First-principles data

## Y2Co3Al9 (Cmcm)
derived from our DFT code (r²SCAN) and from the RPA on formation and cohesion (on r²SCAN's orbitals) results
RPA correction to the DFT formation energy: -0.046 eV/atom

## Ni$_2$CaSiP (#129)
derived from VASP (r²SCAN) and from the RPA on formation and cohesion (on r²SCAN's orbitals) results
RPA correction to the DFT formation energy: 0.115 eV/atom